Simulation summary

1T-ZrSe<sub>2</sub> (P-3m1) was studied in r²SCAN+rVV10, where its one-dimensional rms displacement of Zr atoms at 0 K equals 0.041 Å and its one-dimensional rms displacement of Se atoms at 0 K equals 0.042 Å.
Within r²SCAN+U and HSE06, NiCoV4O12 (P1) is found to have a total (electronic + ionic) dielectric constant of 8.7.
Sc<sub>3</sub>Zr<sub>5</sub>N<sub>8</sub> (R-3m) was studied in DFT-r2SCAN, where its intraband plasma frequency Ω<sub>p</sub> equals 6.6 eV, its rms electron speed at E<sub>F</sub> equals 0.85 ×10⁶ m/s, its Fermi-level density of states g(E<sub>F</sub>) summed over spin equals 0.27 per eV per atom, its Eliashberg coupling constant λ equals 0.61, its electron–phonon transport coupling constant λ<sub>tr</sub> equals 0.76 and its phonon energy at which the cumulative transport electron-phonon coupling reaches half its total equals 32 meV.
Within DFT-r2SCAN, ordered Mg<sub>0.5</sub>Hg<sub>0.25</sub>Cd<sub>0.25</sub>S (I-42m) (remark: signs depend on the cell's orientation) is found to have a piezo constant e14 of -0.35 C/m² and a piezo constant e36 of -0.36 C/m².
Within DFT-r2SCAN, Gd2Pd2O5 (P42/m) (at 600 K) is found to have a lattice thermal conductivity κ<sub>L</sub> of an individual 100 nm crystallite along the a axis of 2.1 W/(m·K), a phonon thermal conductivity in the b direction inside one 100 nm grain of 2.1 W/(m·K) and a κ<sub>L</sub> along c in a single 100 nm grain of 3.3 W/(m·K).
Within DFT-r2SCAN, KPF<sub>6</sub> (R-3) is found to have a phonon free energy at 50 K of 70 meV atom⁻¹, a phonon free energy at 100 K of 67 meV atom⁻¹, a phonon free energy at 200 K of 54 meV atom⁻¹, a phonon free energy at 298 K of 33 meV atom⁻¹, a phonon free energy at 600 K of -64 meV atom⁻¹ and a phonon free energy at 1000 K of -246 meV atom⁻¹.
Within DFT-r2SCAN, La<sub>4</sub>MgSi<sub>3</sub>O<sub>13</sub> (P6<sub>3</sub>) is found to have a one-dimensional rms displacement of La atoms at 298 K of 0.071 Å, a one-dimensional rms displacement of Mg atoms at 298 K of 0.089 Å, a one-dimensional rms displacement of Si atoms at 298 K of 0.067 Å and a one-dimensional rms displacement of O atoms at 298 K of 0.092 Å.
Within DFT-r2SCAN, La<sub>3</sub>Bi<sub>5</sub>O<sub>12</sub> (I-43m) is found to have a cell volume per atom of 18.3 Å³ per atom.
Within r²SCAN+rVV10, C<sub>8</sub>H<sub>10</sub>Br<sub>2</sub>MnN<sub>4</sub>O<sub>2</sub> (C2/c) is found to have an isochoric specific heat capacity (298 K) of 0.758 J/(g K).
BaLaAuSeS<sub>2</sub> (Cmcm) was studied in r²SCAN + spin-orbit coupling, where its intrinsic carrier conc. (T = 900 K) equals 9.1e+14 cm^-3.
Ca<sub>2</sub>NiIrO<sub>6</sub> (P2<sub>1</sub>/c) was studied in r²SCAN+U and HSE06, where its strongest IR peak position equals 589 cm^-1, its infrared intensity I<sub>IR</sub> of the strongest IR-active phonon equals 1717 km/mol, its total intensity of the IR-active modes equals 10251 km/mol and its highest polar LO phonon frequency equals 735 cm^-1.
P-type conduction in Pb(SeO<sub>3</sub>)<sub>2</sub> (P2<sub>1</sub>/c) was studied in r²SCAN + spin-orbit coupling, where its Seebeck coefficient S at room temperature and doping concentration 1e+18 cm⁻³ equals 628 μV K⁻¹, its Seebeck coefficient S at room temperature and doping concentration 1e+19 cm⁻³ equals 430 μV K⁻¹, its Seebeck coefficient S at room temperature and doping concentration 1e+20 cm⁻³ equals 237 μV K⁻¹ and its Seebeck coefficient S at room temperature and doping concentration 1e+21 cm⁻³ equals 75 μV K⁻¹.